First-principles data

Compound & Symmetry & Theory & Remark & Result \\
\hline
Al$_5$AsSb$_4$ & Cm & LDA & - & harmonic mean of the directional hole effective masses 0.206 m0 \\
CaZnPH & R$\bar{3}$m & rev-vdW-DF2 & - & harmonic mean of the directional hole effective masses 0.250 m0; G$_H$ 46.73 GPa; Hill Young's modulus E$_H$ 112.0 GPa; single-crystal elastic constant C11 134.7 GPa; single-crystal elastic constant C12 36.26 GPa \\
AgPO3 & C2/m & mBJ & - & harmonic mean of the directional hole effective masses 1.409 m0 \\
Sn2Pb2SSe3 & R3m & AM05 & doubtful: the gap is so narrow that the bands may be inverted & harmonic mean of the directional hole effective masses 0.273 m0 \\
LaRhH6 & R-3m & LDA & - & harmonic mean of the directional hole effective masses 0.384 m0; G$_H$ 50.40 GPa; Hill Young's modulus E$_H$ 124.0 GPa; single-crystal elastic constant C11 161.3 GPa; single-crystal elastic constant C12 43.04 GPa \\
zinc hafnium nitride (ZnHfN$_2$) & I4$_1$/amd & PBEsol & - & harmonic mean of the directional hole effective masses 0.560 m0; G$_H$ 98.20 GPa; Hill Young's modulus E$_H$ 251.7 GPa; E − E(P3m1) 61.31 meV per atom; Poisson's ratio (Hill) 0.282; longitudinal sound speed in the polycrystalline material 5.664 km s⁻¹ \\
barium cadmium oxide (BaCdO$_2$) & R$\bar{3}$m & PBEsol & - & harmonic mean of the directional hole effective masses 0.890 m0; G$_H$ 16.24 GPa; Hill Young's modulus E$_H$ 46.24 GPa; single-crystal elastic constant C11 131.6 GPa; single-crystal elastic constant C12 101.2 GPa \\
cesium rubidium lithium arsenide (CsRbLi$_4$As$_2$) & Pmm2 & PBEsol+D3(BJ) & doubtful & harmonic mean of the directional hole effective masses 0.417 m0 \\